formula & space group & system & method & result \\
\hline
TaRhCo & P63/mmc & (0001) plane strained biaxially by -1.5% & rSCAN & density of states N(E) averaged over approximately EF ± 0.2 eV 0.856 states/eV per atom; E_strain 11.41 meV per atom; average in-plane stress (σxx + σyy)/2 (tensile > 0) -9.038 GPa \\
Sc2RuP & Amm2 & - & BEEF-vdW & density of states N(E) averaged over approximately EF ± 0.2 eV 0.642 states/eV per atom; average vF 2.898 10⁵ m/s \\
HfV2WN4 & Pmm2 & with the lattice vectors of HfNb2WN4 & r²SCAN+rVV10 & density of states N(E) averaged over approximately EF ± 0.2 eV 0.333 states/eV per atom \\
Pt2AuZn3 & P4/mmm & 1.5 GPa & DFT (PBEsol) & density of states N(E) averaged over approximately EF ± 0.2 eV 0.261 states/eV per atom \\